{"formula": "clean TiN(100)", "case": "reaction ZrCp(NMe2)3 → Zr(C5H5)(NMe2)2* + NMe2* (ZrCp(NMe2)3 = (cyclopentadienyl)tris(dimethylamido)zirconium) at a full inhibitor layer of aniline (bound by aniline → C6H6N* + ½ H2; 4.5 per nm²), 1.78 nm² supercell, gas pressure 10 Pa", "xc": "transition-state theory on optB88-vdW//r²SCAN+rVV10", "remark": "not checked against measurements; from a constrained structure, not a true saddle; its electronic state is in doubt; the inhibitors move aside, over an unknown barrier; with estimated vibrations", "Ea(from adsorbed state, 250 °C) in the Arrhenius rate law [eV]": 4.87, "log10 of the first-order rate constant for reaction of the adsorbed species, in s⁻¹, at 250 °C": -38.9}